At the r2SCAN level, tetragonal Ti5TaIr2 (P-4m2, #115) shows a bulk modulus B of 190 GPa.

At the r2SCAN+U level, LaCrSbO6 (Cc) shows a La 5d PDOS per atom integrated over occupied states of 1.0, a band center ε_5d − E_VBM of occupied La states of -3.09 eV, a La 4f PDOS per atom integrated over occupied states of 0.2, a band center ε_4f − E_VBM of occupied La states of -2.04 eV, a Cr 3d PDOS per atom integrated over occupied states of 3.9 and a band center ε_3d − E_VBM of occupied Cr states of -2.81 eV.

At the r2SCAN level, trigonal BiZrNbO6 (P-31c, #163) shows a rigidity modulus of 66.9 GPa, a Young's modulus of 174 GPa, a Poisson ratio of 0.30, a D_calc of 6.54 g/cm3, a hydrostatic bulk modulus of 134 GPa and an AU of 0.67.

At the r2SCAN level, tetragonal CrNi2Pd (P4/mmm, #123) shows a mean Cr Bader volume of 10.1 Å³, a mean Ni Bader volume of 11.8 Å³ and a mean Pd Bader volume of 15.8 Å³.

According to r2SCAN, trigonal LaYIrO6 (P-31c, #163) has a Weiss constant θ of -159 K.

According to r2SCAN+rVV10, rhombohedral CaScBi2 (R-3m, #166) has a mean Ca Bader volume of 15.4 Å³, a mean Sc Bader volume of 12.9 Å³ and a mean Bi Bader volume of 45.8 Å³.

According to r2SCAN, hexagonal La3PtAl3Ge2 (P-62m, #189) has a La-site Vzz of 3.92 ×10²¹ V/m², an EFG asymmetry parameter η at the La site of 0.58, an unsigned quadrupole coupling constant (QCC) of La of 19.5 MHz, a highest zero-field quadrupole resonance frequency of the La nuclei of 4.04 MHz, an Al-site Vzz of -1.88 ×10²¹ V/m² and an EFG asymmetry parameter η at the Al site of 0.13.

According to r2SCAN, Ag2InAsS4 (P1) has a rigidity modulus of 14.7 GPa, a Young's modulus of 39.1 GPa, a Poisson ratio of 0.33, a D_calc of 5.27 g/cm3, a hydrostatic bulk modulus of 36.4 GPa and an AU of 1.3.